Computed values

PBEsol run on PdCo2MnNi4 (space group #115) finished: D(E) averaged from about 0.2 eV below to about 0.2 eV above E_F = 1.364 states/eV per atom, spin polarization near E_F = -39.30 %, maximum spin magnetic moment on a single atom = 2.943 μ_B
PBE+D4 run on BaN2 (space group #15), -3.6% [100] uniaxial strain finished: D(E) averaged from about 0.2 eV below to about 0.2 eV above E_F = 0.503 states/eV per atom
PBEsol run on ordered Hf0.5Zr0.5C (space group #166), -0.5% (0001) biaxial strain finished: D(E) averaged from about 0.2 eV below to about 0.2 eV above E_F = 0.147 states/eV per atom, energy relative to the unstrained structure = 1.061 meV per atom, mean biaxial stress (tension positive) = -2.654 GPa
PBE run on MgAgInSn (space group #216) finished: D(E) averaged from about 0.2 eV below to about 0.2 eV above E_F = 0.369 states/eV per atom, mean magnitude of the group velocity on the Fermi surface = 8.918 10⁵ m/s
PBE run on Pt3Zn3Sn2 (space group #25), +1% (010) biaxial strain finished: D(E) averaged from about 0.2 eV below to about 0.2 eV above E_F = 0.358 states/eV per atom
WC run on TiCuAl2 (space group #65), in the unit cell of TiTaAl2 finished: D(E) averaged from about 0.2 eV below to about 0.2 eV above E_F = 0.743 states/eV per atom, mean magnitude of the group velocity on the Fermi surface = 3.585 10⁵ m/s, maximum spin magnetic moment on a single atom = 0.000 μ_B
TPSS run on Cr2PAs (space group Pmn21), +3% uniaxial strain along [010], other dimensions held finished: D(E) averaged from about 0.2 eV below to about 0.2 eV above E_F = 0.867 states/eV per atom, spin polarization near E_F = 36.46 %, maximum spin magnetic moment on a single atom = 1.151 μ_B
PBEsol run on ordered Ta0.5Nb0.5P (space group #44) finished: D(E) averaged from about 0.2 eV below to about 0.2 eV above E_F = 0.181 states/eV per atom, mean magnitude of the group velocity on the Fermi surface = 3.640 10⁵ m/s
PBEsol run on ordered Hf0.75Zr0.25N (space group #12), +1% [001] uniaxial strain finished: D(E) averaged from about 0.2 eV below to about 0.2 eV above E_F = 0.301 states/eV per atom, energy relative to the unstrained structure = 1.276 meV per atom, uniaxial stress σ (positive in tension) = 3.584 GPa
rev-vdW-DF2 run on η-Hf3N2 (space group R-3m), +2% biaxial strain in the (0001) plane, other dimensions held finished: D(E) averaged from about 0.2 eV below to about 0.2 eV above E_F = 0.309 states/eV per atom, energy relative to the unstrained structure = 17.45 meV per atom, mean biaxial stress (tension positive) = 9.652 GPa
PBE run on CsCl-type TiCu finished: D(E) averaged from about 0.2 eV below to about 0.2 eV above E_F = 1.860 states/eV per atom, mean magnitude of the group velocity on the Fermi surface = 2.022 10⁵ m/s
WC run on NiCu4 (space group #166), uniaxially strained by +2.4% along [0001], zero transverse strain finished: D(E) averaged from about 0.2 eV below to about 0.2 eV above E_F = 0.478 states/eV per atom
PBE run on TaReS2Se2 (space group P-6m2) finished: D(E) averaged from about 0.2 eV below to about 0.2 eV above E_F = 0.766 states/eV per atom
WC run on TaW2Mo (space group #10), -1% [010] uniaxial strain finished: D(E) averaged from about 0.2 eV below to about 0.2 eV above E_F = 0.378 states/eV per atom, mean magnitude of the group velocity on the Fermi surface = 7.780 10⁵ m/s
PBEsol run on rock salt ScS (space group #225), -1% (001) biaxial strain finished: D(E) averaged from about 0.2 eV below to about 0.2 eV above E_F = 0.495 states/eV per atom, mean magnitude of the group velocity on the Fermi surface = 7.600 10⁵ m/s, energy relative to the unstrained structure = 3.289 meV per atom, mean biaxial stress (tension positive) = -3.049 GPa
r²SCAN+rVV10 run on As2AlNP2 (space group #156) finished: D(E) averaged from about 0.2 eV below to about 0.2 eV above E_F = 0.362 states/eV per atom
PBE run on PtPdGe2 (space group #31), +2% [100] uniaxial strain finished: D(E) averaged from about 0.2 eV below to about 0.2 eV above E_F = 0.293 states/eV per atom, energy relative to the unstrained structure = 2.088 meV per atom, uniaxial stress σ (positive in tension) = 1.816 GPa
PBE run on A-type Eu2O3 finished: D(E) averaged from about 0.2 eV below to about 0.2 eV above E_F = 1.531 states/eV per atom, spin polarization near E_F = 100 %, maximum spin magnetic moment on a single atom = 6.102 μ_B
r²SCAN+rVV10 run on HfTe2 (space group #164), uniaxially strained by -4.5% along [1-100], zero transverse strain finished: D(E) averaged from about 0.2 eV below to about 0.2 eV above E_F = 0.210 states/eV per atom, mean magnitude of the group velocity on the Fermi surface = 4.882 10⁵ m/s, energy relative to the unstrained structure = 17.92 meV per atom, uniaxial stress σ (positive in tension) = -4.101 GPa
LDA run on NiAs-type CrTe (space group P63/mmc), +1.2% biaxial strain in the (11-20) plane finished: D(E) averaged from about 0.2 eV below to about 0.2 eV above E_F = 0.649 states/eV per atom, spin polarization near E_F = 36.89 %, maximum spin magnetic moment on a single atom = 3.788 μ_B, energy relative to the unstrained structure = 1.315 meV per atom, mean biaxial stress (tension positive) = 1.058 GPa; vs observed: unstrained CrTe (NiAs type, P63/mmc): ordered moment 2.45 μB (for Cr)
WC run on Cu (space group Fm-3m) finished: D(E) averaged from about 0.2 eV below to about 0.2 eV above E_F = 0.300 states/eV per atom, mean magnitude of the group velocity on the Fermi surface = 10.87 10⁵ m/s
PBEsol run on Si2GeC (space group #8) finished: D(E) averaged from about 0.2 eV below to about 0.2 eV above E_F = 0.141 states/eV per atom
PBE run on YAlGe (space group #63) finished: D(E) averaged from about 0.2 eV below to about 0.2 eV above E_F = 0.276 states/eV per atom
r²SCAN run on TiSnS4 (space group #65), in the unit cell of HfSnS4 (remark: doubtful) finished: D(E) averaged from about 0.2 eV below to about 0.2 eV above E_F = 0.083 states/eV per atom
PBEsol run on ordered Mg0.5Cd0.5Ag (space group #225) finished: D(E) averaged from about 0.2 eV below to about 0.2 eV above E_F = 0.261 states/eV per atom, mean magnitude of the group velocity on the Fermi surface = 13.79 10⁵ m/s
LDA run on CaPb3 (space group #221), in the unit cell of LaPb3 (remark: doubtful) finished: D(E) averaged from about 0.2 eV below to about 0.2 eV above E_F = 0.344 states/eV per atom, mean magnitude of the group velocity on the Fermi surface = 5.617 10⁵ m/s
PBEsol+SOC run on LaAlGe (space group P-6m2) (remark: doubtful) finished: D(E) averaged from about 0.2 eV below to about 0.2 eV above E_F = 0.220 states/eV per atom
PBE+D3(BJ) run on Nb2O3Se (space group P3m1), +1.5% biaxial strain in the (0001) plane finished: D(E) averaged from about 0.2 eV below to about 0.2 eV above E_F = 1.004 states/eV per atom, energy relative to the unstrained structure = 7.812 meV per atom, mean biaxial stress (tension positive) = 5.945 GPa
PBE run on Ti3V2CN4 (space group R3m), at 3 GPa finished: D(E) averaged from about 0.2 eV below to about 0.2 eV above E_F = 0.483 states/eV per atom
LDA run on HfTaN2 (space group #187) finished: D(E) averaged from about 0.2 eV below to about 0.2 eV above E_F = 0.329 states/eV per atom
WC run on Na2NiCoAs2 (space group #115) finished: D(E) averaged from about 0.2 eV below to about 0.2 eV above E_F = 0.653 states/eV per atom, spin polarization near E_F = -0.91 %, maximum spin magnetic moment on a single atom = 1.179 μ_B
PBE run on Mn2PtNi5 (space group #123) finished: D(E) averaged from about 0.2 eV below to about 0.2 eV above E_F = 0.940 states/eV per atom, spin polarization near E_F = 5.97 %, maximum spin magnetic moment on a single atom = 3.244 μ_B